Computed values

Within LDA, Ag8InGaSn2Sb4 in Fmm2 (remark: doubtful: it includes the strain energy of another functional's geometry) is found to have a formation energy per atom of 0.10 eV per atom. Within PBEsol, Ho$_{2}$Fe$_{6}$BC$_{3}$ in P-6m2, No. 187 (remark: doubtful: the run may have ended in a false, metastable or unconverged electronic or spin state) is found to have a formation energy per atom of -0.25 eV per atom. Within PBEsol, the (101) surface of Co2Ni in I41/amd (10.3 Å film) is found to have a vacuum work function of 4.73 eV. The point defect $\mathrm{V_{Sc}}^{0}$ in ordered Sc$_{2}$Cd$_{0.5}$Zn$_{0.5}$O$_{4}$ in F-43m, No. 216 (28-atom supercell, elemental reference states) was studied in r2SCAN, where its E$_{form}$ equals 13.98 eV. Within PBEsol, the point defect $\mathrm{Al_{Zn}}$ in Pd$_{8}$Zn$_{2}$P in P4/mmm, No. 123 (1-in-8 replacement) is found to have a D(E) averaged from about 0.4 eV below to about 0.4 eV above E$_{F}$ of 0.665 states/eV per atom. Within PBEsol, the point defect $\mathrm{Ga_{Pb}}$ in MgRuPb$_{2}$O$_{6}$ in C2/m, No. 12 (1-in-6 replacement) is found to have a D(E) averaged from about 0.4 eV below to about 0.4 eV above E$_{F}$ of 0.371 states/eV per atom, a near-E$_{F}$ spin polarization of 0.19 %, a net μ$_{spin}$ per cell of 5.068 μB and a largest local magnetic moment (spin contribution) of 1.278 μB. The point defect $\mathrm{Co_{Cu}}$ in LaNi$_{4}$Cu in F-43m, No. 216 (1-in-4 replacement) was studied in r2SCAN, where its D(E) averaged from about 0.4 eV below to about 0.4 eV above E$_{F}$ equals 0.927 states/eV per atom, its near-E$_{F}$ spin polarization equals -50.17 %, its net μ$_{spin}$ per cell equals 8.051 μB and its largest local magnetic moment (spin contribution) equals 2.006 μB. Within PBEsol, Ti$_{4}$Co$_{3}$Pt in C2/m, No. 12 (remark: doubtful: the cells may differ in a second way, such as a distortion that only some of them made, so their differences needn't come from the stated change) is found to have a near-E$_{F}$ spin polarization of 1.37 % and a largest local magnetic moment (spin contribution) of 0.449 μB. A neutral In vacancy (next to 3 Ag, 3 Au, 3 In and 2 Ni) in NiAuAgIn2 in P3m1 (30-atom cell, from the pure elements) was studied in HSE06 (remark: doubtful: it includes the strain energy of another functional's geometry), where its E$_{form}$ equals 1.16 eV. In substituting for Mg in MgCd2ZnTe4 in P1 (1 in 4) was studied in r2SCAN, where its calculated width of the largest electronic gap close to E$_{F}$ equals 1.319 eV and its calculated occupied-unoccupied gap equals 0.000 eV. Within HSE06, FeCo$_{4}$Pd$_{3}$B$_{8}$ in P1, No. 1 is found to have a D(E) averaged from about 0.4 eV below to about 0.4 eV above E$_{F}$ of 0.197 states/eV per atom. Within HSEsol, Y$_{2}$Pd$_{3}$RhGe$_{4}$ in P-4m2, No. 115 is found to have a D(E) averaged from about 0.4 eV below to about 0.4 eV above E$_{F}$ of 0.386 states/eV per atom.